Calculated properties

RPBE//rev-vdW-DF2 predicts that the elementary step Ru(cymene)(chd)(ads) → Ru(cyclo[C(CH(CH2)(CH3))CHCHC(CH3)CHCH])(chd)(ads) + H(ads) on Ru(10-15) at a CO precoverage of 5.9 nm⁻² (1.69 nm² cell, chd: 1,3-cyclohexadiene, cymene: p-cymene) has a transition-state energy relative to that on the clean surface, both referenced to the gas phase of 3.50 eV.